[TASK] germanium vacancy close to the interface between SiO2 and Si0.5Ge0.5(001) strained to the Si lattice constant, 6.4 Å into the Si0.5Ge0.5 from interface 1, at a site bonded to 2 Ge + 2 Si (remark: one site in one model; a nearby site is lower; a lower state of another sort isn't counted; the same calculation in HSE06 missed its lab check): Fermi level position above the Si0.5Ge0.5 VBM where the stable charge state changes between 0 and -1 = 0.09 eV, Fermi level position above the Si0.5Ge0.5 VBM where the stable charge state changes between -1 and -2 = 0.43 eV
[r2SCAN+rVV10] silicon (110), monolayer hydrogen-terminated (one H per top Si atom), after 7.2 H per nm² are replaced by iodine, 1.25 nm² cell (remark: a rebuilt layer, which a real surface needn't reach; from a provisional projection): initial mean ICOHP of intact Si–Si backbonds, surface Si later bonded to 1 added I = -5.57 eV, final-state average ICOHP of the unbroken back bonds to Si of surface Si atoms having 1 added I neighbors = -5.38 eV
[ωB97M-V/SMD//B3LYP-D4 with no outer waters] water-solvated [Te(H2PO4)(OH)3] complex, seesaw, singlet, ligand bound by 1 phosphoryl O, protonated at phosphoryl O ×2; ligand, in any protonation state: phosphate: partial charge on Te from IAO population analysis = 2.16 e, sum of IAO partial charges over the atoms of the H2PO4 ligand = -0.85 e, mean q_IAO per OH ligand = -0.44 e, intrinsic atomic orbital (IAO) charge of the most positive hydrogen = 0.426 e
[HSE] P_Si substituent at a Si dangling-bond site with three N back-bonds near the Si3N4/polar-Al0.25Ga0.75N interfaces, 1.0 Å into the amorphous Si3N4 from interface 2, the N face, (000-1), of Al0.25Ga0.75N against Si3N4 (remark: one site in one model): total spin magnetisation in charge state 0 = 0.00 Bohr magnetons, shortest bond length of the P atom, to N, charge state 0 = 1.748 angstrom, IAO partial charge on P (charge state 0) = 0.99 e
[r2SCAN-D4/SMD//B3LYP-D4 with no outer waters] aqueous conversion of [Hf(C3H2O4)(OH)(H2O)5]⁺ (square antiprismatic, singlet, ligand bound by 2 carboxyl O) to [Hf(C3H2O4)(OH)(H2O)4]⁺ (pentagonal bipyramidal, singlet, ligand bound by 2 carboxyl O), balanced by liquid water; ligand, in any protonation state: malonate (remark: not checked against measurements): standard ΔG at 25 °C = -15.1 kJ mol⁻¹
[r2SCAN on r2SCAN+rVV10 geometries] fluorinated (-111) surface of monoclinic HfO2 with 18.3 F atoms per nm², intact adsorbed BuSH, coverage 0.76 per nm² (remark: the surface is metastable, as it has a lower form; a bond of the surface opens): ΔE_vac relative to the adsorbate-free surface = -0.64 eV
[RPBE on r2SCAN+rVV10 geometries] a shorted capacitor of polar (Pca21) Hf0.5Zr0.5O2 (001) between RuAl(110) electrodes, 8 cation planes thick, ordered alloy, CsCl-type RuAl strained to fit the film, abrupt single-domain model, polarization counted from cubic fluorite, with 1/2 H added for each outermost cation at its top interface, at the bottom electrode (remark: the same calculation in r2SCAN+rVV10 missed its lab check; includes any change in the interface's bonding): electron barrier with polarization pointing away from the electrode minus that with it pointing toward the electrode = -0.08 eV
[HISS] O vacancy with added S near the amorphous Al2O3/amorphous In3GaZn2O8 interface, 0.4 Å into the amorphous Al2O3 from interface 1 (remark: one site in one model; a metastable level in HSE06; the passivant doesn't stay bonded at the defect; its depth differs with its charge; the same calculation in HSE06 missed its lab check): Et − Ev (+4/+3), a-In3GaZn2O8 = 3.17 eV
[r2SCAN with HSE06 band edges] ordered Ga0.125Al0.875N [Cm], Pt_i, an ordered alloy (remark: a further charge may be stable; a lower state may be missing): max. stable charge state q = 4 e, lowest stable charge state q = -2 e
[HSE] a regular Si-Si bond with added H and F near the interface of nitrided SiO2 on Si(001), 1.2 Å into the Si from interface 1 (remark: one site in one model; not checked against measurements): passivation reaction energy (negative = exothermic) with H2 and F2 molecules as reservoirs, EF at mid-gap of Si = -3.79 eV, passivation reaction energy (negative if exothermic) from HF (Fermi level at mid-gap of Si) = -0.89 eV
[r2SCAN with semicore states] amorphous InGaO_x (In/Ga = 1/1), In atom (bonded to 6 O at 2.10 to 2.40 Å), defect-free, quenched sample 7 (remark: such values missed their lab check, which had only other elements; a learned potential made the glass): ¹¹⁵In C_Q = -155 MHz
[ωB97X-D3(BJ)] product complex of the gas-phase protolysis MoO2(acac)2 + HCl → MoO2(acac)Cl + Hacac, singlet; Hacac: acetylacetone (enol), acac: acetylacetonate: d(Mo–O) for the bond broken by the reaction = 2.42 angstrom, molybdenum-oxygen bond order from Mayer analysis for the bond that the reaction breaks = 0.16, d(H–Cl) for the bond broken by the reaction = 4.22 angstrom, hydrogen-chlorine bond order from Mayer analysis for the bond that the reaction breaks = 0.00, d(Mo–Cl) for the bond formed by the reaction = 2.32 angstrom, Mayer bond order (MBO) of the Mo–Cl bond created during the reaction = 0.97